DFT results

r2SCAN gives Na4IrO4 (Pmmm) a mass density of 4.27 g/cm³ and a cohesion energy of 3.75 eV per atom.
r2SCAN predicts that ordered GdMg₀.₅Hg₀.₅ (Fm3̄m) has a mass density of 8.39 g/cm³, a ΔE vs. competing phases of 52 meV/atom, a cohesion energy of 2.85 eV per atom and a DOS at the Fermi level of 0.64 per eV per atom.
r2SCAN gives Lu₃PdPt₂Sn₃ (P6̄2m) a mass density of 12.25 g/cm³, a ΔE vs. competing phases of -5 meV/atom, a cohesion energy of 5.31 eV per atom and a DOS at the Fermi level of 0.37 per eV per atom.
r2SCAN+U gives Mn2(SO4)3 (P21/c) a mass density of 3.22 g/cm³. When Mn2(SO4)3 (hexagonal, R-3) is measured, the density is 3.24 g/cm³.
r2SCAN+U gives LiCoNbO₄ (Imma) a mass density of 4.66 g/cm³ and a ΔE vs. competing phases of 72 meV/atom.
r2SCAN+rVV10 gives BaThI₆ (P3̄1c) a mass density of 4.83 g/cm³, a ΔE vs. competing phases of 67 meV/atom and a cohesion energy of 3.76 eV per atom.
r2SCAN gives KTaF6 (P63/mmc) a mass density of 2.96 g/cm³ and a cohesion energy of 5.26 eV per atom.
r2SCAN gives Y₂Co₃Al (R32) a mass density of 6.28 g/cm³, a ΔE vs. competing phases of 56 meV/atom, a cohesion energy of 4.54 eV per atom and a DOS at the Fermi level of 0.72 per eV per atom.
r2SCAN gives Nd2Mn2CuGe4 (C222) a mass density of 6.87 g/cm³ and a DOS at the Fermi level of 0.378 per eV per atom.
PBE predicts that CaHg₂ (Fd3̄m) has a mass density of 9.23 g/cm³, a cohesion energy of 1.08 eV per atom and a DOS at the Fermi level of 0.52 per eV per atom.
r2SCAN gives Pr₂Dy₃Au₄ (P6₃/mcm) a mass density of 10.95 g/cm³ and a DOS at the Fermi level of 0.725 per eV per atom.
r2SCAN gives EuRu₂P₂ (I4/mmm) a mass density of 7.93 g/cm³, a cohesion energy of 5.38 eV per atom and a DOS at the Fermi level of 0.43 per eV per atom.